gas-phase dissociative ionization e⁻ + W(CO)4(PMe3) → W(CO)4⁺ + PMe3 + 2 e⁻
functional: PBE0-D3(BJ)//ωB97X-D3(BJ)
remark: not checked against measurements
thermodynamic threshold (T = 0 K): 10.52 eV

the gas-phase dissociative electron attachment e⁻ + NiCpF → NiCp + F⁻
functional: CCSD(T)//ωB97X-D3(BJ)
remark: not checked against measurements
thermodynamic threshold (T = 0 K): 1.90 eV